DFT results

* triclinic Si3As4O12 (space group P1): r2SCAN+rVV10 formation energy -2.09 eV atom⁻¹
* (010) orthorhombic GeBrF surface (space group Pna21): r2SCAN surface energy per unit area 0.04 J m-2